Compound & Symmetry & Case & experiment & Theory & Result \\
\hline
lithium gold antimonide LiAuSb & P4/nmm & - & - & SCAN & electronic DOS in a window of about ±0.2 eV centered on the Fermi energy 0.478 states/eV per atom \\
ordered NiGa$_{0.5}$Al$_{1.5}$ & Pmmm & at 3 GPa & - & SCAN & electronic DOS in a window of about ±0.2 eV centered on the Fermi energy 0.478 states/eV per atom \\
Mg-Cu compound Mg$_3$Cu$_5$ & C222 & - & - & DFT (PBEsol) & electronic DOS in a window of about ±0.2 eV centered on the Fermi energy 0.313 states/eV per atom \\
AlBNSb & Pmm2 & - & - & PW91 & electronic DOS in a window of about ±0.2 eV centered on the Fermi energy 0.261 states/eV per atom; mean Fermi speed 6.974 10⁵ m/s \\
Pd4Se & P-421c & - & - & DFT (PBEsol) & electronic DOS in a window of about ±0.2 eV centered on the Fermi energy 0.447 states/eV per atom \\
InB$_4$N$_5$ & R3m & - & - & DFT (PBEsol) & electronic DOS in a window of about ±0.2 eV centered on the Fermi energy 0.202 states/eV per atom \\
K2WCl6 & Fm-3m & - & - & r2SCAN meta-GGA & electronic DOS in a window of about ±0.2 eV centered on the Fermi energy 1.155 states/eV per atom \\
ordered Sn$_{0.5}$Ge$_{0.5}$ & I2$_1$2$_1$2$_1$ & -0.8% biaxial strain in the (001) plane & - & DFT-LDA & electronic DOS in a window of about ±0.2 eV centered on the Fermi energy 0.056 states/eV per atom \\
hafnium zirconium nickel silicide HfZrNi$_2$Si$_4$ & Pm & -1.5% biaxial strain in the (001) plane & - & DFT-LDA & electronic DOS in a window of about ±0.2 eV centered on the Fermi energy 0.254 states/eV per atom; total energy per atom referenced to zero strain 5.230 meV atom⁻¹; mean in-plane stress σ$_∥$ (positive = tensile) -4.223 GPa \\
ordered Hf$_{0.8}$Zr$_{0.2}$N & I4/m & -0.8% biaxial strain in the (001) plane & - & r2SCAN meta-GGA & electronic DOS in a window of about ±0.2 eV centered on the Fermi energy 0.291 states/eV per atom; total energy per atom referenced to zero strain 3.377 meV atom⁻¹; mean in-plane stress σ$_∥$ (positive = tensile) -5.772 GPa \\
hafnium tungsten nitride Hf$_3$W$_2$N$_5$ & R$\bar{3}$m & - & - & revPBE & electronic DOS in a window of about ±0.2 eV centered on the Fermi energy 0.401 states/eV per atom \\
orthorhombic RuB$_2$ & - & - & - & r2SCAN meta-GGA & electronic DOS in a window of about ±0.2 eV centered on the Fermi energy 0.193 states/eV per atom \\
ScInGe & F-43m & on the lattice of ScAuGe & - & vdW-DF-cx & electronic DOS in a window of about ±0.2 eV centered on the Fermi energy 0.754 states/eV per atom; mean Fermi speed 4.699 10⁵ m/s \\
ordered IrGe$_{0.4}$Si$_{0.6}$ & P4/mmm & on the lattice of Co5Ge2Si3 & - & r2SCAN meta-GGA & electronic DOS in a window of about ±0.2 eV centered on the Fermi energy 0.671 states/eV per atom \\
MnP-type PtSi & - & -2.25% biaxial strain in the (010) plane, other dimensions held & - & r2SCAN meta-GGA & electronic DOS in a window of about ±0.2 eV centered on the Fermi energy 0.206 states/eV per atom; total energy per atom referenced to zero strain 21.56 meV atom⁻¹; mean in-plane stress σ$_∥$ (positive = tensile) -10.84 GPa \\
SnZrTe4 & - & sheet, +3% biaxial strain in its plane & - & DFT (PBEsol) & electronic DOS in a window of about ±0.2 eV centered on the Fermi energy 0.414 states/eV per atom \\
Sr2HfTaO6 & I4/m & - & - & DFT (PBE) & electronic DOS in a window of about ±0.2 eV centered on the Fermi energy 0.214 states/eV per atom \\
rock-salt ScS & Fm$\bar{3}$m & - & - & DFT (PBE) & electronic DOS in a window of about ±0.2 eV centered on the Fermi energy 0.541 states/eV per atom; mean Fermi speed 7.139 10⁵ m/s \\
Be-Sc compound Be$_5$Sc & P6/mmm & -1.5% biaxial strain in the (0001) plane, other dimensions held & - & RPBE & electronic DOS in a window of about ±0.2 eV centered on the Fermi energy 0.276 states/eV per atom \\
Rh-Cu compound Rh$_2$Cu & I4/mcm & +1% biaxial strain in the (100) plane & - & WC & electronic DOS in a window of about ±0.2 eV centered on the Fermi energy 1.532 states/eV per atom; spin polarization around the Fermi energy -6.75 %; maximum local spin moment 0.746 μ_B \\
Ru-Co-Ni compound Ru$_2$CoNi & P4/mmm & - & - & DFT-LDA & electronic DOS in a window of about ±0.2 eV centered on the Fermi energy 1.669 states/eV per atom; spin polarization around the Fermi energy -36.28 %; maximum local spin moment 0.897 μ_B \\
Ru-Ir compound Ru$_3$Ir & Pmm2 & - & - & rev-vdW-DF2 & electronic DOS in a window of about ±0.2 eV centered on the Fermi energy 0.805 states/eV per atom; mean Fermi speed 5.875 10⁵ m/s \\
tantalum molybdenum nitride TaMo$_3$N$_4$ & P2/m & +0.75% uniaxial strain along [001] & - & DFT (PBE) & electronic DOS in a window of about ±0.2 eV centered on the Fermi energy 0.497 states/eV per atom; total energy per atom referenced to zero strain 1.213 meV atom⁻¹; uniaxial normal stress (compression negative) 4.990 GPa \\
iron chloride FeCl$_2$ & R$\bar{3}$m & +1.5% biaxial strain in the (0001) plane, other dimensions held & unstrained FeCl2 (R-3m): ordered moment 4.2 μB (for Fe, 4.2 K) & LDA (VWN) & electronic DOS in a window of about ±0.2 eV centered on the Fermi energy 0.914 states/eV per atom; mean Fermi speed 1.236 10⁵ m/s; spin polarization around the Fermi energy -100 %; maximum local spin moment 3.500 μ_B \\
Ba6AgIn & P-6m2 & at 1 GPa & - & DFT (PBEsol) & electronic DOS in a window of about ±0.2 eV centered on the Fermi energy 1.362 states/eV per atom \\
molybdenum nitride MoN & P6$_3$/mmc & +2% biaxial strain in the (0001) plane & - & DFT (PBE) & electronic DOS in a window of about ±0.2 eV centered on the Fermi energy 0.433 states/eV per atom; total energy per atom referenced to zero strain 16.45 meV atom⁻¹; mean in-plane stress σ$_∥$ (positive = tensile) 12.70 GPa \\
chromium nickel antimonide Cr$_3$NiSb$_4$ & P$\bar{3}$m1 & - & - & r2SCAN meta-GGA & electronic DOS in a window of about ±0.2 eV centered on the Fermi energy 0.335 states/eV per atom; spin polarization around the Fermi energy 65.74 %; maximum local spin moment 3.534 μ_B \\
WP & P-6m2 & - & - & r2SCAN meta-GGA & electronic DOS in a window of about ±0.2 eV centered on the Fermi energy 0.348 states/eV per atom; mean Fermi speed 7.245 10⁵ m/s \\
cobalt nickel germanide CoNiGe$_4$ & R$\bar{3}$m & +1% uniaxial strain along [0001], other dimensions held & - & DFT (PBEsol) & electronic DOS in a window of about ±0.2 eV centered on the Fermi energy 0.348 states/eV per atom; total energy per atom referenced to zero strain 0.785 meV atom⁻¹; uniaxial normal stress (compression negative) 1.857 GPa \\
Pt-Ni compound PtNi$_2$ & I4/mmm & on the lattice of FeNi2 & - & rev-vdW-DF2 & electronic DOS in a window of about ±0.2 eV centered on the Fermi energy 1.520 states/eV per atom; mean Fermi speed 3.043 10⁵ m/s; spin polarization around the Fermi energy -56.61 %; maximum local spin moment 0.586 μ_B \\
Zr-Ni compound ZrNi$_2$ & Fd$\bar{3}$m & - & - & DFT (PBE) & electronic DOS in a window of about ±0.2 eV centered on the Fermi energy 1.026 states/eV per atom \\
Au7Zn & P2/m & -0.75% uniaxial strain along [010] & - & DFT (PBEsol) & electronic DOS in a window of about ±0.2 eV centered on the Fermi energy 0.293 states/eV per atom; total energy per atom referenced to zero strain 0.352 meV atom⁻¹; uniaxial normal stress (compression negative) -0.746 GPa \\